* Al(CH<sub>3</sub>)<sub>3</sub> adsorbed on Mo(321) already carrying 7.2 Cl adatoms per square nanometre, A = 1.11 nm²: rev-vdW-DF2 (remark: this method missed its lab check on clean surfaces; an adsorbed state may be short-lived) adsorption energy (negative if bound) -0.62 eV, change in adsorption energy from the clean surface (positive if weaker) 1.85 eV